Calculations on Mg_W in free-standing monolayer 2H-WS<sub>2</sub> with r2SCAN+rVV10 (remark: not checked against measurements) yield a neutral-state formation energy with hcp magnesium and body-centred cubic tungsten as the reference phases of 3.17 eV.